Simulation summary

Compound & Space group & Case & Theory & Remark & Result \\
\hline
B20 RuSi & - & C dopant on a Si site (C_Si) & DD-RSH-CAM & - & C–Ru nearest-neighbour bond length for charge 0 2.10 Å; displacement of C from the lattice site in charge state 0 0.27 Å \\
a 6-atom Co cluster on bare MgO(100) & - & unreacted with the surface & r2SCAN+rVV10 & this method missed its lab check; the flat form isn't level & energy of the heaped or upright form less the flat-lying form -1.25 eV \\
Bi adatom on free-standing monolayer 2H-WS2 & - & - & dielectric-dependent range-separated hybrid r2SCAN & such values missed their lab check & transition level ε(+/0) measured from the VBM 0.85 eV; transition level ε(+/0) measured down from the CBM 2.08 eV; absolute (+1/0) transition level (vacuum level = 0) -5.58 eV \\
gaseous Ti(OMe)2 & - & name: dimethoxotitanium & ωB97M-V without VV10//ωB97X-D3(BJ) & - & net dipole moment 0.21 D \\
bare Cu(111) & - & RuO4 adsorbed on a full inhibitor layer of pivalic acid (bound by tBuCOOH → C5H9O2* + ½ H2; 3.4 per nm²), less one molecule per cell,, 1.48 nm² cell, gas at 10 Pa & transition-state theory on r2SCAN+rVV10 & not checked against measurements; the inhibitors move aside, over an unknown barrier; with estimated vibrations & log10 of the equilibrium fractional coverage by the intact molecule at 250 °C, ignoring reactions 0.0 \\
non-crystalline TiO2 with 4.1 surface OH groups per square nanometer & - & reaction O-[C5H13O2Si]* + Hf(NMe2)4 → O-Hf(NMe2)3* + [C5H13O2Si]NMe2 (Hf(NMe2)4 = tetrakis(dimethylamido)hafnium) at a full inhibitor layer of trimethoxy(propyl)silane (bound by Si(nPr)(OMe)3 + H* → SiC5H13O2* + CH4O; 2.0 per nm²), surface cell area 1.46 nm², p = 10 Pa & transition-state theory on HSE06-D3(BJ)//r2SCAN+rVV10 & not checked against measurements; from a constrained structure, not a true saddle; one patch of a glass that a learned potential made; the separated products may be too high; with estimated vibrations & log10 of the net rate per site in s⁻¹ at 150 °C, ignoring competing reactions -8.1; log10 of the net rate per site in s⁻¹ at 250 °C, ignoring competing reactions -7.7; log10 of the net rate per site in s⁻¹ at 350 °C, ignoring competing reactions -7.4 \\
otherwise clean Si(001)-2×1 & - & reaction I* + H* → HI(g) (recombinative desorption) at neighbouring atoms of two dimers in one row (Si-I and Si-H), 2.36 nm² cell & r2SCAN+rVV10 & a bare dimer is flat rather than buckled in some state; the reference surface relaxed to a lower form & zero-point vibrational energy (ZPVE) correction to the reaction energy for forming the separated products -0.10 eV \\
amorphous In-Ga-Zn-O (In:Ga:Zn = 2:1:1) & - & Zn atom (bonded to 4 O; 3.52 Å from the defect) at an O vacancy (charge 0; the missing O was bonded to 1 In, 1 Ga and 1 Zn; nearest metals Ga at 1.5 Å, In at 1.9 Å, Zn at 2.5 Å, Ga at 3.4 Å and Zn at 3.5 Å) & r²SCAN & such values missed their lab check; a learned potential made the glass & electric quadrupole interaction constant C_Q(⁶⁷Zn) -37.0 MHz; quadrupole asymmetry parameter η 0.13 \\
Be-doped monoclinic ZrO2 (P21/c) with Be on 9.38% of cation sites and charge-compensating vacancies on 4.69% of O sites & - & fully relaxed, single Zr29Be3O61 SQS & HSE06 & not checked against measurements & theoretical band gap Eg (counting any defect levels) 5.12 eV \\
TMGa on the bare GaN(10-10) surface & - & coverage 1.01 per nm², reacted: split into GaCH3 (on Ga and N) and 2 × CH3 (on Ga), 2 Ga-C bonds opened & rev-vdW-DF2//r2SCAN+rVV10 & not checked against measurements; other products may be lower & reactive adsorption energy relative to the gas-phase molecule (negative = exothermic) -2.44 eV \\
adsorbed Rh(cyclo-CCH2CH2CHCHCH2CH2CH) on the (211) facet of rhodium & - & - & optB88-vdW//rev-vdW-DF2 & the same calculation in rev-vdW-DF2 missed its lab check & formation energy relative to Rh(s), CH4(g) and H2(g) 6.00 eV \\
intermetallic NiAl & Pm-3m & step along [010] on the Al-terminated (100) surface, vicinal (301), terrace width = 8.6 Å, step height = 1 layer, unreconstructed, minimum-energy edge termination (PBEsol, midpoint μ), CN_min = 8 (Al), Al deficit vs bulk + terraces = 0.5 atoms/period, site: Al with CN = 8, r_cut = 2.98 Å & GGA-PBEsol & - & displacement Δz from the ideal bulk site along the outward normal of the vicinal surface -0.07 Å; mean bond strain with respect to the bulk crystal -1.2 % \\